DFT results

crystal & functional & remark & activation barrier from the adsorbed reactant [eV] \\
\hline
splitting of surface-bound TiBr into adsorbed titanium and bromine atoms on Al-terminated Al$_3$Ti(110) & rev-vdW-DF2 & this method missed its lab check; the program warned about an electronic state; the saddle has no imaginary mode on a rigid slab & 1.21 \\